Computed values

## Sc5PdZn4 (space group P4/mmm)
r2SCAN results
N(E) within ~0.2 eV of E_F: 0.741 states/eV per atom

## SrCdGeSe4 (space group Ama2)
HLE17 results
m_e*: 0.58 m0

## Hf3Fe2Ni (space group I4/mmm), I4/mmm configuration, 67% heteroatomic pairs
PBEsol results
enthalpy of formation: -0.35 eV per atom

## NaInTiF6 (space group P312)
PBEsol results
atomic volume: 16.9 Å3/atom

## RbYS2 (space group R-3m), shear strain of +1.2% between the [11-20] and [0001] directions
PET-OMAD-S (machine-learned potential) results
energy difference ΔE with respect to the unstrained lattice: 0.324 meV/atom
σ_shear: 0.327 GPa

## Rb2CdPb (space group Cmcm)
SevenNet-l3i5 (machine-learned potential) results
incompressibility: 13 GPa

## WC-type tantalum(IV) carbide (space group P-6m2)
MACE-MPA-0 (machine-learned potential) results
Voigt–Reuss–Hill shear modulus: 88.78 GPa
VRH-averaged elastic modulus E: 242.5 GPa
elastic constant C11: 473.5 GPa
elastic constant C12: 223.6 GPa
elastic constant C13: 175.4 GPa
elastic constant C33: 623.5 GPa
experimental value: TaC (Fm-3m): shear modulus = 221 GPa, Young's modulus = 560 GPa

## IrRuZnGa (space group F-43m), under biaxial strain of +1% in the (110) plane
OFR2 results
N(E) within ~0.2 eV of E_F: 0.949 states/eV per atom
mean Fermi velocity ⟨v_F⟩: 4.275 10⁵ m/s